According to r²SCAN, a Si atom occupying an Al lattice site (Si_Al) (site 3 of 5) in ordered AlP₀.₄As₀.₆ (No. 160) (1 in 15) has a lattice constant a of 3.956 Å, a lattice constant c of 48.08 Å, a mean distance from the doped site to its 4 nearest neighbours of 2.365 Å and a change in volume per atom of -0.632 %.
At the WC level, Hf₂S (No. 194) shows a density of states within about 0.4 eV of the Fermi level of 0.433 states/eV per atom.
At the Stillinger-Weber (force field) level, ordered Cd₀.₅Hg₀.₅Te (No. 26) shows a volume of 33.8 Å³ per atom.
According to PBEsol, ZrWN2 (P-6m2) has a density of states within about 0.2 eV of the Fermi level of 0.386 states/eV per atom and a mean Fermi velocity of 6.202 10⁵ m/s.
According to PW91, an orthorhombic NiTiSi(010) slab (5.5 Å film) (remark: doubtful: it includes the strain energy of another functional's geometry) has a surface energy of 2.64 J/m².
According to LDA, an Al(111) slab (No. 225) (18.7 Å film) has a density of states within about 0.2 eV of the Fermi level of 0.402 states/eV per atom.
At the PBEsol level, LuYO₃ (No. 156) shows a calculated smallest direct gap of 4.407 eV.
According to PBE, an ordered Cs₀.₅Rb₀.₅(100) slab (No. 123) (7.0 Å film) has a surface energy of 0.08 J/m².
According to PBEsol, Ti₂CO (No. 166) has a lattice constant a of 3.004 Å and a lattice constant c of 15.01 Å.
According to PBE+D3(BJ), an AlBa₂Sb(010) slab (No. 38) (5.2 Å film) (remark: doubtful: the gap is so narrow that the bands may be crossed or inverted) has a calculated band gap of 0.12 eV.
At the PBE level, a zinc-blende BP(110) slab (No. 216) (4.8 Å film) shows a surface energy of 1.97 J/m².
At the rSCAN level, Au substituting for Rh in YRh2Si2 (I4/mmm) (1 in 10) shows a density of states within about 0.4 eV of the Fermi level of 0.447 states/eV per atom.
According to PBEsol, a CoNiB₂(001) slab (No. 11) (5.3 Å film) has a density of states within about 0.2 eV of the Fermi level of 0.662 states/eV per atom.
At the MACE-MPA-0 (machine-learned potential) level, Zr substituting for Ti in Zn2TiO4 (P4322) (1 in 4) shows a substitution energy of -0.37 eV.
According to PET-MAD-S 1.6 (machine-learned potential), Sb2InP3 (P-6m2) has a volume of 26.1 Å³ per atom.
According to optB88-vdW, a SnCdO₃(100) slab (No. 12) (11.6 Å film) has a surface energy of 0.84 J/m².
According to PBE, a neutral Nb-on-Ru antisite in L12 NbRu3 (Pm-3m) (32-atom cell, Ru-rich) has a formation energy of 0.96 eV.
According to rVV10, a 2D form of GePtS₂Se₂ (No. 10) (2 layers) has an electron affinity of 4.96 eV.
At the PBE+D3(BJ) level, SbNbTe₄ (No. 31) shows a formation energy of -0.14 eV per atom.
At the PBE level, a thin film exposing the (10-11) face of Mg (about 11 Å thick) shows a density of states within about 0.2 eV of the Fermi level of 0.437 states/eV per atom.
According to PBE, a thin film exposing the (110) face of ZnPtSc₂ (about 9 Å thick, with Ta for the outermost Sc) has a density of states within about 0.2 eV of the Fermi level of 0.818 states/eV per atom.
At the PET-OMat-S (machine-learned potential) level, ordered Ga₀.₅Al₀.₅Sb (No. 8) shows a volume of 24.0 Å³ per atom.
According to PBEsol, a neutral In monovacancy (V_In) (next to 3 As and 1 Sb) in GaIn₂AsSb₂ (No. 31) (24-atom cell) has a mean outward shift of the defect site's first shell of neighbours of -0.387 Å and a largest shift of a host atom of 0.736 Å.
According to PET-OMAD-S (machine-learned potential), WMoPb₂O₈ (No. 82) has a transverse speed of sound in a polycrystal of 1.769 km/s and an elastic Debye temperature of 241.1 K.
At the RPBE+D3 level, an As atom occupying a Te lattice site (As_Te) in GaInSeTe (No. 187) (1 in 8) (remark: doubtful: the moment doesn't fit the electron count, so bands are partly filled on this k-mesh) shows a net spin moment of the cell of 0.548 μB and a largest spin moment on one atom of 0.037 μB.
At the PBE level, an InSc₂N₃(110) slab (No. 139) (4.6 Å film) shows a surface energy of 0.95 J/m².
At the PBEsol level, MgCd2ZnTe4 (I-4) shows a lattice constant a of 6.368 Å, a lattice constant c of 12.76 Å, a density of 5.297 g/cm³, a mean distance to the nearest neighbour of 2.699 Å and a mean distance from Te to its 4 nearest neighbours of 2.760 Å.
According to PBE, Sn₂ZrHfSe₈ (No. 12) has a density of 5.710 g/cm³, a mean distance to the nearest neighbour of 2.710 Å, a lattice constant a of 13.48 Å, a lattice constant b of 7.809 Å, a lattice constant c of 7.585 Å and a β of the conventional cell of 123.9 °.
At the PBE level, a neutral N interstitial in SrCa3Pb12 (Im-3m) (32-atom cell) (remark: doubtful) shows a density of states within about 0.4 eV of the Fermi level of 0.625 states/eV per atom.
According to r²SCAN, a neutral Al-on-Sb antisite defect (Al_Sb) in Al₃As₂Sb (No. 119) (30-atom cell) has a mean outward shift of the defect site's first shell of neighbours of -0.057 Å and a largest shift of a host atom of 0.149 Å.
At the PBEsol+D3(BJ) level, Hg₂MgSTe₂ (No. 156) shows a calculated band gap of 0.00 eV.
According to PBE, a NbTiO₄(100) slab (No. 65) (9.9 Å film) has a work function of 4.70 eV.